Calculated properties

[r2SCAN-D4//ωB97X-D3(BJ)] gas-phase ligand exchange SiH2F2 + SiH4 → 2 SiH3F (remark: not checked against measurements): ΔH_rxn at 298 K = 29.3 kJ mol⁻¹
[PBE0-D3(BJ)//ωB97X-D3(BJ)] abstraction reaction Ta(CH3)3Cl2 + O → Ta(CH2)(CH3)2Cl2 + OH in the gas phase (remark: the same calculation in ωB97M-V missed its lab check on transition metals' reaction enthalpies): ΔH_rxn at 298 K = -30.3 kJ mol⁻¹
[PW6B95-D3(BJ)//ωB97X-D3(BJ)] vapor-phase conversion of InH2(CH3) and AlH3 into InH3 and AlH2(CH3) by exchange of ligands (remark: not checked against measurements): ΔH_rxn at 298 K = -24.1 kJ mol⁻¹
[PW6B95-D3(BJ)//ωB97X-D3(BJ)] the gas-phase ligand exchange Ni(CH2CHCH2)2 + GeH4 → NiH(CH2CHCH2) + GeH3CH2CHCH2 (remark: not checked against measurements): ΔH_rxn at 298 K = 154.2 kJ mol⁻¹
[r2SCAN-D4//ωB97X-D3(BJ)] the gas-phase ligand exchange TiCpCl3 + AlH3 → TiHCl3 + AlH2Cp (remark: not checked against measurements): ΔH_rxn at 298 K = 107.1 kJ mol⁻¹
[PBE0-D3(BJ)//ωB97X-D3(BJ)] gas-phase protolysis Ti(CH3)2Cp2 + N2H4 → Ti(NH2NH)(CH3)2Cp + CpH (remark: the same calculation in ωB97M-V missed its lab check on transition metals' reaction enthalpies): ΔH_rxn at 298 K = 31.4 kJ mol⁻¹
[r2SCAN-D4//ωB97X-D3(BJ)] silyl-transfer reaction CuI + Si2Cl6 → Cu(SiCl3) + SiCl3I in the gas phase (remark: not checked against measurements): ΔH_rxn at 298 K = 13.2 kJ mol⁻¹
[PW6B95-D3(BJ)//ωB97X-D3(BJ)] abstraction reaction Al(CH3)3 + F → Al(CH2)(CH3)2 + HF in the gas phase: ΔH_rxn at 298 K = -149.4 kJ mol⁻¹
[CCSD(T)//ωB97X-D3(BJ)] vapor-phase conversion of WBr5 and SiH2Cl2 into WBr4Cl and SiH2BrCl by exchange of ligands (remark: not checked against measurements; strong spin-orbit coupling is left out): ΔH_rxn at 298 K = 8.5 kJ mol⁻¹
[ωB97M-V//ωB97X-D3(BJ)] gas-phase protolysis Pt(acac)2 + HN(CH3)2 → Pt(N(CH3)2)(acac) + Hacac, Hacac: acetylacetone (enol), acac: acetylacetonate (remark: this method missed its lab check on transition metals' reaction enthalpies; a species has a lower, rearranged form): ΔH_rxn at 298 K = 145.3 kJ mol⁻¹, reaction Gibbs free energy (T = 100 °C, p = 1 bar) = 131.7 kJ mol⁻¹, reaction Gibbs free energy (T = 200 °C, p = 1 bar) = 127.9 kJ mol⁻¹, reaction Gibbs free energy (T = 300 °C, p = 1 bar) = 124.1 kJ mol⁻¹, reaction Gibbs free energy (T = 400 °C, p = 1 bar) = 120.3 kJ mol⁻¹
[PW6B95-D3(BJ)//ωB97X-D3(BJ)] gas-phase ligand exchange Cu(P(CH3)3)(acac) + Al(CH3)3 → Cu(P(CH3)3)(CH3) + Al(acac)(CH3)2, acac: acetylacetonate (remark: not checked against measurements): ΔH_rxn at 298 K = -115.8 kJ mol⁻¹
[ωB97M-V//ωB97X-D3(BJ)] vapor-phase conversion of Si(CH3)(OCH3)3 and Al(CH3)3 into Si(CH3)2(OCH3)2 and Al(CH3O)(CH3)2 by exchange of ligands (remark: not checked against measurements): ΔH_rxn at 298 K = -29.5 kJ mol⁻¹, reaction Gibbs free energy (T = 100 °C, p = 1 bar) = -29.8 kJ mol⁻¹, reaction Gibbs free energy (T = 200 °C, p = 1 bar) = -30.6 kJ mol⁻¹, reaction Gibbs free energy (T = 300 °C, p = 1 bar) = -31.5 kJ mol⁻¹, reaction Gibbs free energy (T = 400 °C, p = 1 bar) = -32.5 kJ mol⁻¹
[r2SCAN-D4//ωB97X-D3(BJ)] the gas-phase ligand exchange SiH(CH3)2(N(CH3)2) + AlH3 → SiH2(CH3)(N(CH3)2) + AlH2(CH3) (remark: not checked against measurements): ΔH_rxn at 298 K = 1.2 kJ mol⁻¹
[r2SCAN-D4//ωB97X-D3(BJ)] addition channel of the gas-phase OsO4 + H2S reaction leading to OsO3(OH)(SH) (remark: not checked against measurements): ΔH_rxn at 298 K = 42.0 kJ mol⁻¹
[ωB97M-V//ωB97X-D3(BJ)] MoF6 + HBr → MoBrF5 + HF (gas-phase protonolysis) (remark: this method missed its lab check on transition metals' reaction enthalpies): ΔH_rxn at 298 K = 39.0 kJ mol⁻¹, reaction Gibbs free energy (T = 100 °C, p = 1 bar) = 35.0 kJ mol⁻¹, reaction Gibbs free energy (T = 200 °C, p = 1 bar) = 34.0 kJ mol⁻¹, reaction Gibbs free energy (T = 300 °C, p = 1 bar) = 33.0 kJ mol⁻¹, reaction Gibbs free energy (T = 400 °C, p = 1 bar) = 32.0 kJ mol⁻¹
[PBE0-D3(BJ)//ωB97X-D3(BJ)] gas-phase HCl activation by Ru(PF3)4 through oxidative addition to yield RuHCl(PF3)4 (remark: the same calculation in ωB97M-V missed its lab check on transition metals' reaction enthalpies): ΔH_rxn at 298 K = -172.7 kJ mol⁻¹
[PBE0-D3(BJ)//ωB97X-D3(BJ)] Ni(dmap)2 + CH3 → Ni(CH3N(CH3)CH2C(CH3)O)(dmap) + CH4 in the gas phase, dmap: 1-dimethylamino-2-propoxide (remark: the same calculation in ωB97M-V missed its lab check on transition metals' reaction enthalpies): ΔH_rxn at 298 K = -95.7 kJ mol⁻¹
[PBE0-D3(BJ)//ωB97X-D3(BJ)] abstraction reaction IrH(CO)4 + Cl → Ir(CO)4 + HCl in the gas phase (remark: the same calculation in ωB97M-V missed its lab check on transition metals' reaction enthalpies; strong spin-orbit coupling is left out): ΔH_rxn at 298 K = -131.6 kJ mol⁻¹
[PBE0-D3(BJ)//ωB97X-D3(BJ)] gas-phase abstraction Ir(EtCp)(CO)2 + O → Ir(cyclo[C(CH2CH2)CHCHCHCH])(CO)2 + OH (remark: the same calculation in ωB97M-V missed its lab check on transition metals' reaction enthalpies): ΔH_rxn at 298 K = -13.3 kJ mol⁻¹
[PW6B95-D3(BJ)//ωB97X-D3(BJ)] protonolysis reaction ScCl3 + CH3C(O)OH → Sc(CH3C(O)O)Cl2 + HCl in the gas phase (remark: the same calculation in ωB97M-V missed its lab check on transition metals' reaction enthalpies): ΔH_rxn at 298 K = -67.0 kJ mol⁻¹
[r2SCAN-D4//ωB97X-D3(BJ)] vapor-phase conversion of BBr3 and SiH2I2 into BBr2I and SiH2BrI by exchange of ligands (remark: not checked against measurements): ΔH_rxn at 298 K = 6.1 kJ mol⁻¹
[CCSD(T)//ωB97X-D3(BJ)] gas-phase reaction HfCpCl3 + B(OH)(OSiH3)2 → Hf(OB(OSiH3)2)Cl3 + CpH, second reactant: a molecular model of boron's hydroxyl; surface modeled: silica (remark: not checked against measurements; the new group bends back onto the metal, which a surface may not allow): ΔH_rxn at 298 K = 14.4 kJ mol⁻¹
[ωB97M-V//ωB97X-D3(BJ)] the gas-phase ligand exchange NiCl2 + AlH(CH3)2 → NiHCl + Al(CH3)2Cl (remark: not checked against measurements): ΔH_rxn at 298 K = -30.8 kJ mol⁻¹, reaction Gibbs free energy (T = 100 °C, p = 1 bar) = -37.2 kJ mol⁻¹, reaction Gibbs free energy (T = 200 °C, p = 1 bar) = -39.4 kJ mol⁻¹, reaction Gibbs free energy (T = 300 °C, p = 1 bar) = -41.7 kJ mol⁻¹, reaction Gibbs free energy (T = 400 °C, p = 1 bar) = -44.0 kJ mol⁻¹
[ωB97M-V//ωB97X-D3(BJ)] gas-phase oxidative addition Pt(CH3)2(cod) + Cl2 → Pt(CH3)2(cod)Cl2, cod: 1,5-cyclooctadiene (remark: this method missed its lab check on transition metals' reaction enthalpies; a species has a lower, rearranged form; a species has a lower isomer): ΔH_rxn at 298 K = -162.1 kJ mol⁻¹, reaction Gibbs free energy (T = 100 °C, p = 1 bar) = -101.3 kJ mol⁻¹, reaction Gibbs free energy (T = 200 °C, p = 1 bar) = -84.8 kJ mol⁻¹, reaction Gibbs free energy (T = 300 °C, p = 1 bar) = -68.4 kJ mol⁻¹, reaction Gibbs free energy (T = 400 °C, p = 1 bar) = -52.1 kJ mol⁻¹